First-principles data

Li$_{2}$MnP$_{2}$O$_{7}$ in P2$_{1}$/c by r2SCAN+U => electron effective mass along a direction 16° from the reciprocal axis c* 0.52 m_e, electron mass parallel to the b-axis 0.53 m_e, electron effective mass at 16° from the a axis 0.56 m_e